Calculated properties

compound & space group & expt. & theory & result \\
\hline
ScAg3GaBi3 & P4mm & - & r2SCAN+rVV10 & density 9.07 g/cm³; energy above competing phases 65 meV/atom; cohesive energy 3.22 eV/atom; states at Fermi level 0.26 per eV per atom \\
CdI2-type MnO₂ & - & MnO2 (phase not stated): density = 5 g/cm³ (298 K) & r2SCAN+U & density 4.33 g/cm³ \\